Calculated properties

amorphous Ga-Zn mixed oxide with a molar Ga-to-Zn ratio of 1:5, Zn atom (bonded to 4 O at 1.94 to 2.14 Å), pristine structure from quench run 6; HSE06 on r2SCAN geometries (remark: such values missed their lab check; a learned potential made the glass); ⁶⁷Zn C_Q -18.9 MHz
amorphous Ga-Zn mixed oxide with a molar Ga-to-Zn ratio of 1:1, Zn atom (bonded to 5 O at 1.89 to 2.47 Å), pristine structure from quench run 8; HSE06 on r2SCAN geometries (remark: such values missed their lab check; a learned potential made the glass; the sign means little, as η is near 1); ⁶⁷Zn C_Q -18.9 MHz